Simulation summary

| Compound | System | Method | Remark | Standard Gibbs free energy change at 25 °C [kJ/mol] |
|---|---|---|---|---|
| the aqueous conversion of [MoO3(C2H4NO2)(H2O)]⁻ (distorted octahedral, singlet, ligand bound by 1 amine N and 1 carboxyl O) to [MoO3(C2H4NO2)]⁻ (trigonal bipyramidal, singlet, ligand bound by 1 amine N and 1 carboxyl O) | balanced by liquid water; ligand, in any protonation state: glycinate | LC-ωPBE-D3(BJ)/SMD//B3LYP-D4 with no outer waters | not checked against measurements | -9.2 |
| aqueous conversion of [Co(NH3)(H2O)5]³⁺ (octahedral, singlet) to [Co(NH3)(H2O)5]³⁺ (octahedral, quintet) | - | PBE0-D3(BJ)/SMD//B3LYP-D4 with no outer waters | not checked against measurements | 23.1 |
| aqueous conversion of [Al(C4H4O6)(H2O)4]⁺ (octahedral, singlet, ligand bound by 1 alcohol O and 1 carboxyl O, protonated at alcohol O and carboxyl O) to [Al(C4H4O6)(H2O)3]⁺ (octahedral, singlet, ligand bound by 1 alcohol OH and 2 carboxyl O, protonated at alcohol O and coordinated alcohol O) | balanced by liquid water; ligand, in any protonation state: L-tartrate | r2SCAN-D4/SMD//B3LYP-D4 with no outer waters | not checked against measurements | 10.8 |
| aqueous conversion of [Sn(C2H8NO)(OH)(H2O)3]²⁺ (roughly square pyramidal, singlet, ligand bound by 1 alcohol OH, protonated at amine N and coordinated alcohol O) to [Sn(C2H7NO)(H2O)3]²⁺ (square pyramidal, singlet, ligand bound by 1 alcohol OH and 1 amine N, protonated at coordinated alcohol O) | balanced by liquid water; ligand, in any protonation state: ethanolamine | ωB97M-V/SMD//B3LYP-D4 with no outer waters | not checked against measurements | -5.0 |
| aqueous conversion of [Zn(C4H4O5)(H2O)5] (octahedral, singlet, ligand bound by 1 carboxyl O, protonated at alcohol O) to [Zn(C4H4O5)(H2O)3] (octahedral, singlet, ligand bound by 1 alcohol OH and 2 carboxyl O, protonated at coordinated alcohol O) | balanced by liquid water; ligand, in any protonation state: L-malate | LC-ωPBE-D3(BJ)/SMD//B3LYP-D4 with no outer waters | not checked against measurements | -19.0 |
| aqueous conversion of [As(OH)2(H2O)]⁺ (trigonal pyramidal, singlet) to [As(OH)2(H2O)2]⁺ (seesaw, singlet) | liquid water as the balancing species | PBE0-D3(BJ)/SMD//B3LYP-D4 with no outer waters | not checked against measurements | 3.8 |
| the aqueous conversion of [Ce(HO2)(H2O)6]²⁺ (distorted square antiprismatic, doublet, ligand bound by 1 O and 1 OH, protonated at coordinated O) to [Ce(HO2)(H2O)5]²⁺ (capped trigonal prismatic, doublet, ligand bound by 1 O and 1 OH, protonated at coordinated O) | balanced by liquid water; ligand, in any protonation state: peroxide | LC-ωPBE-D3(BJ)/SMD//B3LYP-D4 with no outer waters | not checked against measurements | 2.9 |
| aqueous conversion of [FeF(OH)(H2O)4] (octahedral, quintet) to [FeF(OH)(H2O)3] (square pyramidal, quintet) | liquid water as the balancing species | r2SCAN-D4/SMD//B3LYP-D4 with no outer waters | not checked against measurements | -2.1 |
| aqueous conversion of [VO2(H2PO4)(OH)]⁻ (tetrahedral, singlet, ligand bound by 1 phosphoryl O, protonated at phosphoryl O ×2) to [VO(HPO4)(OH)2]⁻ (square pyramidal, singlet, ligand bound by 2 phosphoryl O, protonated at phosphoryl O) | balanced by liquid water; ligand, in any protonation state: phosphate | r2SCAN-D4/SMD//B3LYP-D4 with no outer waters | not checked against measurements | 6.2 |
| aqueous conversion of [NiF(OH)(H2O)4] (octahedral, triplet) to [NiF(OH)(H2O)3] (square pyramidal, triplet) | liquid water as the balancing species | LC-ωPBE-D3(BJ)/SMD//B3LYP-D4 with no outer waters | not checked against measurements | 5.3 |
| aqueous conversion of [Ga(C3H2O4)(H2O)4]⁺ (octahedral, singlet, ligand bound by 2 carboxyl O) to [Ga(C3H3O4)(OH)(H2O)4]⁺ (octahedral, singlet, ligand bound by 1 carboxyl O, protonated at carboxyl O) | balanced by liquid water; ligand, in any protonation state: malonate | ωB97M-V/SMD//B3LYP-D4 with 12 explicit outer waters and a learned potential's vibrations | not checked against measurements; unsure by about 10 kJ/mol | 30.0 |
| the aqueous conversion of [MoO2(H3SiO4)2(OH)]⁻ (trigonal bipyramidal, singlet, ligand bound by 2 O, protonated at O ×6) to [MoO2(H2SiO4)(H3SiO4)]⁻ (trigonal bipyramidal, singlet, ligand bound by 3 O, protonated at O ×5) | balanced by liquid water; ligand, in any protonation state: silicate | PBE0-D3(BJ)/SMD//B3LYP-D4 with no outer waters | not checked against measurements | -7.3 |
| aqueous conversion of [Al(H3SiO4)2(H2O)4]⁺ (octahedral, singlet, ligand bound by 2 O, protonated at O ×6) to [Al(H3SiO4)2(H2O)3]⁺ (trigonal bipyramidal, singlet, ligand bound by 2 O, protonated at O ×6) | balanced by liquid water; ligand, in any protonation state: silicate | r2SCAN-D4/SMD//B3LYP-D4 with no outer waters | not checked against measurements | 9.2 |
| aqueous conversion of [Cu(C2H3N3)2(H2O)3]²⁺ (square pyramidal, doublet, ligand bound by 2 ring N, protonated at ring N ×2) to [Cu(C2H3N3)2(H2O)4]²⁺ (octahedral, doublet, ligand bound by 2 ring N, protonated at ring N ×2) | balanced by liquid water; ligand, in any protonation state: 1,2,4-triazole | PBE0-D3(BJ)/SMD//B3LYP-D4 with no outer waters | not checked against measurements | 10.4 |
| aqueous conversion of [VOCl(OH)(H2O)3]⁺ (distorted octahedral, singlet) to [VOCl(OH)(H2O)2]⁺ (square pyramidal, singlet) | liquid water as the balancing species | ωB97M-V/SMD//B3LYP-D4 with no outer waters | not checked against measurements | 19.6 |
| aqueous conversion of [MnCl2(OH)(H2O)2]⁻ (trigonal bipyramidal, sextet) to [MnCl2(OH)(H2O)]⁻ (tetrahedral, sextet) | liquid water as the balancing species | ωB97M-V/SMD//B3LYP-D4 with 12 explicit outer waters and a learned potential's vibrations | not checked against measurements; unsure by about 10 kJ/mol | 15.0 |
| the aqueous conversion of [In(NH2OH)(H2O)5]³⁺ (octahedral, singlet, ligand bound by 1 O on N, protonated at amine N) to [In(NH2OH)(H2O)6]³⁺ (capped octahedral, singlet, ligand bound by 1 O on N, protonated at amine N) | balanced by liquid water; ligand, in any protonation state: hydroxylamine | ωB97M-V/SMD//B3LYP-D4 with no outer waters | not checked against measurements | 10.5 |
| the aqueous conversion of [HfCl3(OH)(H2O)2] (octahedral, singlet) to [HfCl3(OH)(H2O)3] (pentagonal bipyramidal, singlet) | balanced by liquid water | ωB97M-V/SMD//B3LYP-D4 with no outer waters | not checked against measurements | 12.9 |
| aqueous conversion of [Zn(C2H3O3)(H2O)4]⁺ (octahedral, singlet, ligand bound by 1 alcohol OH and 1 carboxyl O, protonated at coordinated alcohol O) to [Zn(C2H3O3)(H2O)3]⁺ (trigonal bipyramidal, singlet, ligand bound by 1 alcohol OH and 1 carboxyl O, protonated at coordinated alcohol O) | balanced by liquid water; ligand, in any protonation state: glycolate | ωB97M-V/SMD//B3LYP-D4 with no outer waters | not checked against measurements | 6.1 |
| aqueous conversion of [Zn(C2O4)(H2O)4] (octahedral, singlet, ligand bound by 2 carboxyl O) to [Zn(C2O4)(H2O)2] (tetrahedral, singlet, ligand bound by 2 carboxyl O) | balanced by liquid water; ligand, in any protonation state: oxalate | PBE0-D3(BJ)/SMD//B3LYP-D4 with no outer waters | not checked against measurements | 15.4 |
| aqueous conversion of [Cu(C2H4NO2)(H2O)4]⁺ (octahedral, doublet, ligand bound by 1 amine N and 1 carboxyl O) to [Cu(C2H4NO2)(H2O)3]⁺ (square pyramidal, doublet, ligand bound by 1 amine N and 1 carboxyl O) | balanced by liquid water; ligand, in any protonation state: glycinate | r2SCAN-D4/SMD//B3LYP-D4 with no outer waters | not checked against measurements | -2.5 |
| aqueous conversion of [Si(C2H3O2)(OH)3] (tetrahedral, singlet, ligand bound by 1 carboxyl O) to [Si(C2H3O2)(OH)3(H2O)] (trigonal bipyramidal, singlet, ligand bound by 1 carboxyl O) | balanced by liquid water; ligand, in any protonation state: acetate | r2SCAN-D4/SMD//B3LYP-D4 with no outer waters | not checked against measurements | 34.1 |
| aqueous conversion of [Cu(C2H5O7P2)(H2O)4]⁻ (distorted square pyramidal, doublet, ligand bound by 1 phosphoryl O, protonated at alcohol O and phosphoryl O) to [Cu(C2H5O7P2)(H2O)3]⁻ (trigonal bipyramidal, doublet, ligand bound by 2 phosphoryl O, protonated at alcohol O and phosphoryl O) | balanced by liquid water; ligand, in any protonation state: 1-hydroxyethane-1,1-diphosphonate | PBE0-D3(BJ)/SMD//B3LYP-D4 with no outer waters | not checked against measurements | -11.1 |
| aqueous conversion of [MoF3(OH)2(H2O)]⁻ (distorted octahedral, triplet) to [MoOF3(H2O)2]⁻ (octahedral, singlet) | liquid water as the balancing species | r2SCAN-D4/SMD//B3LYP-D4 with no outer waters | not checked against measurements | 77.1 |
| aqueous conversion of [Y(OH)4(H2O)2]⁻ (distorted octahedral, singlet) to [Y(OH)4(H2O)]⁻ (trigonal bipyramidal, singlet) | liquid water as the balancing species | ωB97M-V/SMD//B3LYP-D4 with no outer waters | not checked against measurements | -12.3 |
| aqueous conversion of [SiF4(OH)]⁻ (trigonal bipyramidal, singlet) to [SiF4(OH)(H2O)]⁻ (octahedral, singlet) | liquid water as the balancing species | r2SCAN-D4/SMD//B3LYP-D4 with no outer waters | not checked against measurements | 28.1 |
| aqueous conversion of [In(C7H5O2)(H2O)5]²⁺ (octahedral, singlet, ligand bound by 1 carboxyl O) to [In(C7H5O2)(H2O)6]²⁺ (pentagonal bipyramidal, singlet, ligand bound by 1 carboxyl O) | balanced by liquid water; ligand, in any protonation state: benzoate | r2SCAN-D4/SMD//B3LYP-D4 with no outer waters | not checked against measurements | 18.9 |
| aqueous conversion of [Ru(OH)3(H2O)3]⁺ (octahedral, triplet) to [Ru(OH)3(H2O)2]⁺ (trigonal bipyramidal, singlet) | liquid water as the balancing species | ωB97M-V/SMD//B3LYP-D4 with 12 explicit outer waters and a learned potential's vibrations | not checked against measurements; unsure by about 10 kJ/mol | 12.0 |
| aqueous reaction [SnCl(OH)4(H2O)]⁻ (OC-6, S = 0) → [SnCl(OH)4]⁻ (TBPY-5, S = 0) | liquid water as the balancing species | ωB97M-V/SMD//B3LYP-D4 with no outer waters | not checked against measurements | -5.2 |
| aqueous conversion of [In(C10H8N2)(H2O)4]³⁺ (octahedral, singlet, ligand bound by 2 ring N) to [In(C10H8N2)(H2O)5]³⁺ (capped trigonal prismatic, singlet, ligand bound by 2 ring N) | balanced by liquid water; ligand, in any protonation state: 2,2′-bipyridine | PBE0-D3(BJ)/SMD//B3LYP-D4 with no outer waters | not checked against measurements | 21.0 |
| the aqueous conversion of [Ru(C5H8NO2)(H2O)4]²⁺ (octahedral, doublet, ligand bound by 1 amine N and 1 carboxyl O) to [Ru(C5H9NO2)(OH)(H2O)4]²⁺ (octahedral, doublet, ligand bound by 1 carboxyl O, protonated at amine N) | balanced by liquid water; ligand, in any protonation state: L-prolinate | r2SCAN-D4/SMD//B3LYP-D4 with no outer waters | not checked against measurements | 7.7 |
| the aqueous conversion of [Cu(HPO4)(H2O)4] (square pyramidal, doublet, ligand bound by 1 phosphoryl O, protonated at phosphoryl O) to [Cu(HPO4)(H2O)4] (octahedral, doublet, ligand bound by 2 phosphoryl O, protonated at phosphoryl O) | ligand, in any protonation state: phosphate | r2SCAN-D4/SMD//B3LYP-D4 with no outer waters | not checked against measurements | 1.6 |